rubidium germanium bromide (RbGeBr3) in R3m by r2SCAN+rVV10 => conduction-band effective mass 0.29 m0
PtGeS in Pca2_1 by r2SCAN => conduction-band effective mass 0.27 m0
thorium(IV) nitride (Th3N4) in R-3m by r2SCAN => conduction-band effective mass 0.96 m0
LiSrAs in Pnma by r2SCAN => conduction-band effective mass 0.49 m0
LuHS in P4/nmm by r2SCAN+D4 => conduction-band effective mass 0.36 m0
CsAgTe in Pnma by r2SCAN => conduction-band effective mass 0.15 m0
YInS2 in P-3m1 by r2SCAN => conduction-band effective mass 0.29 m0
KCuMnS2 in I-4m2 by r2SCAN => conduction-band effective mass 0.90 m0
NbSe2S2 in P-1 by r2SCAN+rVV10 => conduction-band effective mass 0.60 m0
TlCuMnS2 in I-4m2 by r2SCAN => conduction-band effective mass 0.39 m0
AlSnSbO6 in P312 by r2SCAN => conduction-band effective mass 0.27 m0
SrBe2As2 in P-3m1 by HSE06 with spin-orbit coupling where it matters => conduction-band effective mass 0.42 m0
KPb2Se2Br in I4/mmm by r2SCAN => conduction-band effective mass 0.23 m0
K2Ga2As2O7 in Imm2 by r2SCAN => conduction-band effective mass 1.83 m0
orthorhombic Sr2Ge in Pnma by r2SCAN+rVV10 => conduction-band effective mass 0.29 m0
antimony oxysulfide (Sb2OS2) in P2_1/m by r2SCAN => conduction-band effective mass 0.32 m0
ordered ScCr2In0.5Ga0.5 in R-3m by r2SCAN+rVV10 => conduction-band effective mass 0.77 m0
ilmenite-type TlSbO3 in R-3 by r2SCAN+rVV10 => conduction-band effective mass 1.72 m0
antimony selenoiodide (SbSeI) in Pnma by r2SCAN => conduction-band effective mass 0.33 m0
Ga3AsP2 in P3m1 by r2SCAN => conduction-band effective mass 0.28 m0
LiCa4Sb2N in I-4m2 by r2SCAN, without spin-orbit coupling => conduction-band effective mass 0.40 m0
BiAuO2 in Cmcm by r2SCAN => conduction-band effective mass 0.32 m0
LiZn2BO4 in Pmc2_1 by r2SCAN => conduction-band effective mass 0.40 m0
As5Te7I in Cm by r2SCAN+D4 => conduction-band effective mass 0.23 m0